Computed values

compound  functional  remark  ionic part of the static dielectric constant
non-crystalline Ga-Sn-Zn oxide with Ga, Sn and Zn in a 1:2:4 molar ratio  r²SCAN  a learned potential made the glass; not checked against measurements; sensitive to soft modes  9.5